Simulation summary

1. Cu2BeSiS4 [I-4]: r2SCAN+rVV10 formation energy from the elements -0.74 eV atom⁻¹
2. beta-Al2TiO5 [Cmcm]: r2SCAN meta-GGA computed band gap 3.47 eV